the reaction RhCp(CO)2* → Rh(cyclo[CCHCHCHCH])(CO)2* + H* on Rh(211) precovered with 7.3 CO per nm² (lateral cell area: 1.78 nm²) was studied in rev-vdW-DF2 (remark: this method missed its lab check on clean surfaces' barriers; the barrier may be too high, as the path starts above the reactants' lowest state), where its forward activation barrier from the adsorbed reactant equals 1.06 eV and its transition-state energy referenced to the vapour-phase reactant equals -2.42 eV. Within optB88-vdW//rev-vdW-DF2, the reaction IrCp(CO)2* → Ir(CO)2* + (Cp)* on Ir(211) precovered with 7.7 CO per nm² (lateral cell area: 1.82 nm²) (remark: the same calculation in rev-vdW-DF2 missed its lab check on clean surfaces' barriers; an adsorbate's ring lies on the surface, and has nearly left its metal; an adsorbed state may be short-lived; the saddle has no imaginary mode on a rigid slab) is found to have a forward activation barrier from the adsorbed reactant of 0.07 eV.